Cs4K2Ti2O7 (P21/c) | DFT (r2SCAN) | formation energy: -2.4 eV per atom
cubic CuLiTe (F-43m) | DFT (r2SCAN) | formation energy: -0.6 eV per atom
tetragonal Al4CuSc (I4/mmm) | DFT (r2SCAN) | formation energy: -0.4 eV per atom
tetragonal B4CN2 (I41/amd) | DFT (PBEsol) | formation energy: -0.6 eV per atom
tetragonal Pt4Li3Ge (I4/mmm) | DFT (r2SCAN) | formation energy: -0.6 eV per atom
tetragonal SnMgCs2Te4 (I-42m) | r²SCAN+rVV10 | formation energy: -0.9 eV per atom
triclinic Ta3CaON5 (P1) | hybrid DFT (HSE06) | formation energy: -1.4 eV per atom
KBa3Zr2Nb2O12 (P-4m2) | DFT (r2SCAN) | formation energy: -3.3 eV per atom
orthorhombic ZrCs3TeI5 (Cmmm) | r²SCAN+rVV10 | formation energy: -1.5 eV per atom
monoclinic Ga5TlTe8 (P2) | r²SCAN+rVV10 | formation energy: -0.4 eV per atom
PbAs2Te4 (C2/m) | r²SCAN+rVV10 | formation energy: -0.1 eV per atom
AuTi2N MAX phase | DFT (r2SCAN) | formation energy: -1.2 eV per atom
Be2Si4C5 (R3m) | DFT (r2SCAN) | formation energy: -0.1 eV per atom
trigonal Zn2SrN2 (P-3m1) | hybrid DFT (HSE06) | formation energy: -0.3 eV per atom
monoclinic Zn3Hg2S5 (C2) | r²SCANh | formation energy: -0.7 eV per atom
Ge3Si (I-42d) | DFT (r2SCAN) | formation energy: 0.0 eV per atom